rev-vdW-DF2 gives the reaction Hf(CH3O)(MeCp)2(CH3)* + H* → Hf(MeCp)2(CH3)* + CH3OH* on Si-terminated HfSi(210) (axes b < c < a) a Hf–O distance in the transition state, breaking bond of 2.41 Å, an O···H distance in the TS geometry (bond making) of 1.24 Å, a TS imaginary mode frequency with a frozen slab (absolute value) of 1102 cm-1, a q_ads(TS), net Bader charge of -0.05 e and a zero-point vibrational energy correction to the forward reaction barrier of -0.04 eV.